Simulation summary

At the BEEF-vdW level, Ta3WMo (C2/m) shows a DOS near E_F (about ±0.2 eV) of 0.779 states/eV per atom.
At the DFT (PBEsol) level, ErNi2Ge2 (I4/mmm) shows a maximum spin magnetic moment on a single atom of 2.559 μ_B.